PBEsol gives NbHf$_{2}$Sb (space group P4/mmm, tetragonal) a lowest zone-centre optic mode frequency (negative when imaginary) of 99.38 cm⁻¹.
PET-OMat-S (machine-learned potential) gives PtTa$_{2}$ (space group I4/mcm, tetragonal) a lowest zone-centre optic mode frequency (negative when imaginary) of 73.00 cm⁻¹.